Formula & System & Theory & Remark & Surface energy [J/m²] & Water coverage [H2O per nm²] \\
\hline
(100) surface of θ (C2/m) Al2O3 & with water at a chemical potential of -1.0 eV from a free molecule's energy at 0 K, lowest termination found & r²SCAN+rVV10 & not checked against measurements & 1.00 & 0 \\